Computed values

r²SCAN with independent particles and G0W0's gap, at 589 nm gives Mg3N2 (magnesium nitride) (Ia-3, No. 206) a double refraction at 589 nm (if that is longer than the direct-gap wavelength) of 0.000 and a refractive index at 589 nm (for photon energies below the direct gap) of 2.15.

r²SCAN with independent particles and HSE06's gap, at 589 nm predicts that WS2 (P63/mmc) has a double refraction at 589 nm (if that is longer than the direct-gap wavelength) of 0.992 and a refractive index at 589 nm (for photon energies below the direct gap) of 3.86.

r²SCAN+rVV10 with independent particles and HSE06's gap, at 589 nm gives Cl4Mg2S2Sn (P-3m1, No. 164) a double refraction at 589 nm (if that is longer than the direct-gap wavelength) of 0.132 and a refractive index at 589 nm (for photon energies below the direct gap) of 2.12.

r²SCAN+U with independent particles and r²SCAN+U's gap, at 589 nm gives CrFeO3 (R3c, No. 161) a double refraction at 589 nm (if that is longer than the direct-gap wavelength) of 0.039 and a refractive index at 589 nm (for photon energies below the direct gap) of 2.78.

r²SCAN with independent particles and G0W0's gap, at 589 nm gives Ti3O3N2 (Cmcm) a double refraction at 589 nm (if that is longer than the direct-gap wavelength) of 0.387 and a refractive index at 589 nm (for photon energies below the direct gap) of 2.77.

r²SCAN with independent particles and HSE06's gap, at 589 nm gives alpha-Hg2MoO4 (C2/c) a double refraction at 589 nm (if that is longer than the direct-gap wavelength) of 0.645 and a refractive index at 589 nm (for photon energies below the direct gap) of 2.56.

r²SCAN with independent particles and HSE06's gap, at 589 nm gives Be2H11Si6 (P-1, No. 2) a double refraction at 589 nm (if that is longer than the direct-gap wavelength) of 0.555 and a refractive index at 589 nm (for photon energies below the direct gap) of 2.11.

r²SCAN with independent particles and HSE06's gap, at 589 nm gives O4SiTlY (Pnma, No. 62) a double refraction at 589 nm (if that is longer than the direct-gap wavelength) of 0.022 and a refractive index at 589 nm (for photon energies below the direct gap) of 2.10.

r²SCAN with independent particles and HSE06's gap, at 589 nm predicts that wolframite-type zinc molybdate has a double refraction at 589 nm (if that is longer than the direct-gap wavelength) of 0.222 and a refractive index at 589 nm (for photon energies below the direct gap) of 2.42.

r²SCAN with independent particles and G0W0's gap, at 589 nm gives cubic BAs (F-43m) a double refraction at 589 nm (if that is longer than the direct-gap wavelength) of 0.000 and a refractive index at 589 nm (for photon energies below the direct gap) of 3.01.

r²SCAN+rVV10 with independent particles and HSE06's gap, at 589 nm gives tetragonal BaTiO3 (P4mm) a double refraction at 589 nm (if that is longer than the direct-gap wavelength) of 0.063 and a refractive index at 589 nm (for photon energies below the direct gap) of 2.33.

r²SCAN with independent particles and G0W0's gap, at 589 nm predicts that ordered Mg0.4Cd0.6Se (I-4m2, No. 119) has a double refraction at 589 nm (if that is longer than the direct-gap wavelength) of 0.004 and a refractive index at 589 nm (for photon energies below the direct gap) of 2.37.